DFT results

formula; symmetry; case; functional; result
In₂AlAs₃; Imm2; -; HSE06@PBE; computed band-gap energy 1.07 eV
SrCeO₃ (strontium cerium oxide); P3m1; (112̄0) slab, film thickness 3.8 Å; DFT-PBEsol; E_vac − E_CBM 2.50 eV